DFT results

formula; system; theory; remark; O K-edge absorption onset at a cross section of 0.25 Mb [eV]; centroid energy of the O K-edge absorption spectrum between 528 and 548 eV [eV]; energy position E_max of the only O K-edge XAS maximum [eV]
amorphous InGaZnO4; mean spectrum of 8 random O atoms, defect-free, quenched sample 7, 1 eV broadening, energy scale calibrated to ZnO's measured peak; r2SCAN with half a core hole; "such values missed their lab check; a learned potential made the glass"; 532.06; 539.02; 538.3